Formula; Symmetry; Functional; Calculated electronic band gap [eV]
Ca₃F₄P₂; Pmm2; r²SCAN; 0.0
Cl₃O₃Ta₂; Amm2; HSEsol; 1.4